Calculated properties

Formula & Space group & Case & Method & Remark & Formation energy [eV] \\
\hline
Hf2TiC3 & I4/mmm & neutral C vacancy (next to 2 Hf and 4 Ti), 30-atom cell, from the pure elements & DFT (PBEsol) & - & 0.65 \\
WSn3S8 & R-3m & neutral S vacancy (next to 3 Sn), 24-atom cell, from the pure elements & PW91 & doubtful: it includes the strain energy of another functional's geometry & -0.45 \\
GeSi3 & P3m1 & neutral Si vacancy (next to 1 Ge and 3 Si), under -1.5% of biaxial strain in the (0001) plane, 36-atom cell, Si-rich & r2SCAN meta-GGA & doubtful: it includes the strain energy of another functional's geometry & 3.74 \\
tetragonal Ti$_2$AgIn & P4mm & neutral Ag vacancy (VAg), 32-atom simulation cell, with respect to the elemental phases & PET-MAD-S 1.6 (machine-learned potential) & - & 1.01 \\
trigonal In$_2$Al$_4$N$_5$P & P3m1 & neutral Al vacancy (VAl) (site 4 of 4), 36-atom simulation cell, with respect to the elemental phases & DFT (PBEsol) & - & 1.59 \\
triclinic ordered Ga$_{0.75}$Al$_{0.25}$As & P1 & neutral As vacancy (VAs) (site 4 of 4), biaxially strained by +1% in the (001) plane ({311} in cubic notation), cell of 32 atoms, elemental reference states & DFT-LDA & doubtful: it includes the strain energy of another functional's geometry & 3.68 \\
Al2O3 & Pbcn & neutral O vacancy (site 2 of 2), 40-atom cell, O-rich & SevenNet-0 (machine-learned potential) & - & 7.61 \\
orthorhombic NbTi$_3$O$_8$ & Cmmm & neutral O vacancy (VO) (site 2 of 3), 24-atom simulation cell, with respect to the elemental phases & SevenNet-l3i5 (machine-learned potential) & - & 5.06 \\
Sc3InN4 & I4/mmm & neutral N vacancy (next to 2 In and 4 Sc), 32-atom cell, from the pure elements & MACE-MPA-0 (machine-learned potential) & - & 1.98 \\
hexagonal ordered In$_{0.5}$Ga$_{0.5}$Se & P-6m2 & neutral antisite Se on the Ga sublattice (SeGa), 32-atom simulation cell, with respect to the elemental phases & DFT-LDA & doubtful: it includes the strain energy of another functional's geometry & 2.11 \\
ScBiSb$_2$Te$_6$ & - & neutral Te vacancy (VTe) (site 4 of 6) in a sheet, 20-atom simulation cell, with respect to the elemental phases & r2SCAN meta-GGA & doubtful: it includes the strain energy of another functional's geometry & 2.00 \\
tetragonal SiO$_2$ & I4/mcm & neutral O vacancy (VO), 24-atom cell, Si-rich growth conditions & r2SCAN+rVV10 & doubtful: it includes the strain energy of another functional's geometry & 1.99 \\